Computed values

compound, system, method, remark, result
amorphous In-Zn oxide (In:Zn = 1:1), "Zn atom (bonded to 5 O at 1.97 to 2.26 Å), defect-free, quenched sample 4", DFT-r2SCAN, such values missed their lab check; a learned potential made the glass, ⁶⁷Zn C_Q 28.3 MHz; EFG tensor asymmetry 0.45
"a-InGaZnO4 (low density, 4.75 g/cc)", "Zn atom (bonded to 4 O at 1.89 to 2.04 Å), defect-free, quenched sample 5", r2SCAN with semicore states, such values missed their lab check; a learned potential made the glass, ⁶⁷Zn C_Q 20.7 MHz
amorphous ternary oxide containing indium and zinc in a mole ratio of 1 to 2, "Zn atom (neighbours O at 1.88, 1.90 and 1.90 Å; nearest metal Zn at 2.83 Å; 2.55 Å from the defect) at an O vacancy (charge +2; the missing O was bonded to 3 In and 1 Zn; nearest metals In at 2.3 Å, Zn at 2.5 Å, In at 2.7 Å, In at 3.2 Å and In at 3.3 Å)", HSE06 on r2SCAN geometries, such values missed their lab check; a learned potential made the glass, ⁶⁷Zn C_Q 56.2 MHz; EFG tensor asymmetry 0.19
amorphous ternary oxide containing gallium and zinc in a mole ratio of 1 to 1, "Zn atom (bonded to 4 O at 1.89 to 2.11 Å), defect-free, quenched sample 2", DFT-r2SCAN, such values missed their lab check; a learned potential made the glass, ⁶⁷Zn C_Q 19.4 MHz; EFG tensor asymmetry 0.41
amorphous ternary oxide containing indium and zinc in a mole ratio of 1 to 3, "Zn atom (bonded to 4 O; 2.49 Å from the defect) at interstitial H (charge +1; as a hydroxyl; nearest metals Zn at 2.3 Å, Zn at 2.3 Å, Zn at 2.5 Å, Zn at 2.5 Å and In at 2.6 Å)", HSE06 on r2SCAN geometries, such values missed their lab check; a learned potential made the glass, ⁶⁷Zn C_Q -14.3 MHz
amorphous oxide with a metal composition of In:Ga:Zn = 2:1:2, "Zn atom (bonded to 4 O; 3.27 Å from the defect) at an O vacancy holding one H (charge -1; as H on metal; the missing O was bonded to 1 In, 1 Ga and 1 Zn; nearest metals Ga at 1.8 Å, Zn at 2.0 Å, In at 2.5 Å, Zn at 3.0 Å and Zn at 3.3 Å)", LAK on r2SCAN geometries, "such values missed their lab check; a learned potential made the glass; it may ionize in a larger cell; metals trap two of the electrons, and in HSE06 such forms are almost never as stable as charge +1; includes a lasting rearrangement of the glass", ⁶⁷Zn C_Q 12.7 MHz
amorphous oxide with a metal composition of In:Ga:Zn = 5:1:6, "Zn atom (bonded to 4 O and 1 H; to 4 O without the defect; 2.21 Å from the defect) at interstitial H (charge -1; as H on metal; nearest metals In at 1.8 Å, Zn at 2.2 Å, Zn at 2.5 Å, Zn at 3.2 Å and In at 3.3 Å)", HSE06 on r2SCAN geometries, "such values missed their lab check; a learned potential made the glass; usually not the lowest form at this charge; the sign means little, as η is near 1", ⁶⁷Zn C_Q 24.0 MHz
amorphous oxide with a metal composition of In:Ga:Zn = 2:1:1, "Zn atom (bonded to 4 O; 3.69 Å from the defect) at an O vacancy holding one H (charge -1; as H on metal; the missing O was bonded to 1 In, 1 Ga and 2 Zn; nearest metals In at 1.8 Å, Zn at 2.0 Å, Zn at 2.3 Å, Ga at 2.7 Å and Ga at 3.5 Å)", LAK on r2SCAN geometries, "such values missed their lab check; a learned potential made the glass; it may ionize in a larger cell; metals trap two of the electrons, and in HSE06 such forms are almost never as stable as charge +1", ⁶⁷Zn C_Q 17.7 MHz
amorphous ternary oxide containing gallium and zinc in a mole ratio of 1 to 5, "Zn atom (bonded to 4 O at 1.90 to 2.03 Å), defect-free, quenched sample 1", HSE06 on r2SCAN geometries, such values missed their lab check; a learned potential made the glass, ⁶⁷Zn C_Q -26.0 MHz
amorphous oxide with a metal composition of In:Ga:Zn = 3:1:2, "Zn atom (bonded to 4 O at 1.89 to 2.39 Å), defect-free, quenched sample 3", DFT-r2SCAN, such values missed their lab check; a learned potential made the glass, ⁶⁷Zn C_Q 41.4 MHz; EFG tensor asymmetry 0.53
amorphous oxide with a metal composition of In:Ga:Zn = 1:1:2, "Zn atom (bonded to 5 O; 3.86 Å from the defect) at interstitial H (charge -1; as a hydroxyl; nearest metals Zn at 2.3 Å, Zn at 2.5 Å, Zn at 2.6 Å, In at 2.9 Å and Zn at 2.9 Å)", HSE06 on r2SCAN geometries, "such values missed their lab check; a learned potential made the glass; it may ionize in a larger cell; metals trap two of the electrons, and in HSE06 such forms are almost never as stable as charge +1; includes a lasting rearrangement of the glass", ⁶⁷Zn C_Q 27.0 MHz
amorphous oxide with a metal composition of In:Ga:Zn = 5:1:3, "Zn atom (bonded to 4 O; 3.95 Å from the defect) at an O vacancy holding two H (charge +2; as one H on metal and a hydroxyl; the missing O was bonded to 3 In and 1 Ga; nearest metals Ga at 1.8 Å, In at 2.3 Å, In at 2.3 Å, In at 2.3 Å and In at 3.5 Å)", LAK on r2SCAN geometries, such values missed their lab check; a learned potential made the glass, ⁶⁷Zn C_Q 23.2 MHz
amorphous ternary oxide containing gallium and zinc in a mole ratio of 1 to 2, "Zn atom (bonded to 4 O; 3.44 Å from the defect) at interstitial H (charge -1; as H on metal; nearest metals Ga at 1.5 Å, Zn at 2.2 Å, Zn at 2.3 Å, Zn at 2.9 Å and Zn at 3.4 Å)", LAK on r2SCAN geometries, such values missed their lab check; a learned potential made the glass; usually not the lowest form at this charge, ⁶⁷Zn C_Q 40.7 MHz
amorphous oxide with a metal composition of In:Ga:Zn = 1:3:6, "Zn atom (bonded to 4 O at 1.91 to 2.15 Å), defect-free, quenched sample 2", DFT-r2SCAN, such values missed their lab check; a learned potential made the glass, ⁶⁷Zn C_Q 48.5 MHz; EFG tensor asymmetry 0.48
amorphous In-Ga-Zn oxide (In:Ga:Zn = 4:2:3), "Zn atom (bonded to 4 O; 2.47 Å from the defect) at interstitial H (charge -1; as a hydroxyl; nearest metals Zn at 2.5 Å, Zn at 2.5 Å, In at 2.6 Å, In at 2.9 Å and In at 3.0 Å)", HSE06 on r2SCAN geometries, "such values missed their lab check; a learned potential made the glass; it may ionize in a larger cell; metals trap two of the electrons, and in HSE06 such forms are almost never as stable as charge +1", ⁶⁷Zn C_Q -15.8 MHz
amorphous ternary oxide containing gallium and zinc in a mole ratio of 2 to 1, "Zn atom (bonded to 5 O at 2.03 to 2.26 Å), defect-free, quenched sample 2", DFT-r2SCAN, such values missed their lab check; a learned potential made the glass, ⁶⁷Zn C_Q 14.0 MHz; EFG tensor asymmetry 0.36
amorphous oxide with a metal composition of In:Ga:Zn = 1:3:2, "Zn atom (bonded to 4 O; 3.53 Å from the defect) at interstitial H (charge -1; as H on metal; nearest metals Ga at 1.5 Å, Zn at 2.6 Å, Ga at 3.0 Å, Ga at 3.0 Å and Ga at 3.1 Å)", DFT-r2SCAN, such values missed their lab check; a learned potential made the glass; usually not the lowest form at this charge, ⁶⁷Zn C_Q 21.8 MHz; EFG tensor asymmetry 0.31
amorphous In-Zn oxide (In:Zn = 1:5), "Zn atom (bonded to 4 O; 2.61 Å from the defect) at an O vacancy holding one H (charge +1; as H on metal; the missing O was bonded to 1 In and 4 Zn; nearest metals Zn at 1.8 Å, Zn at 2.2 Å, In at 2.2 Å, Zn at 2.6 Å and Zn at 2.7 Å)", DFT-r2SCAN, such values missed their lab check; a learned potential made the glass, ⁶⁷Zn C_Q 31.0 MHz; EFG tensor asymmetry 0.66
amorphous oxide with a metal composition of In:Ga:Zn = 2:1:3, "Zn atom (bonded to 4 O; 3.34 Å from the defect) at an O vacancy holding one H (charge -1; as H on metal; the missing O was bonded to 1 In, 2 Ga and 1 Zn; nearest metals Ga at 1.3 Å, In at 1.7 Å, Zn at 2.7 Å, Ga at 3.1 Å and Zn at 3.3 Å)", DFT-r2SCAN, "such values missed their lab check; a learned potential made the glass; metals trap two of the electrons, and in HSE06 such forms are almost never as stable as charge +1", ⁶⁷Zn C_Q 16.0 MHz; EFG tensor asymmetry 0.68
amorphous oxide with a metal composition of In:Ga:Zn = 3:2:1, "Zn atom (bonded to 4 O; 3.81 Å from the defect) at an O vacancy holding two H (charge 0; as two H on metals; the missing O was bonded to 2 In and 1 Zn; nearest metals In at 2.0 Å, Zn at 2.3 Å, In at 2.4 Å, Ga at 2.8 Å and Ga at 3.4 Å)", DFT-r2SCAN, such values missed their lab check; a learned potential made the glass, ⁶⁷Zn C_Q 33.4 MHz; EFG tensor asymmetry 0.48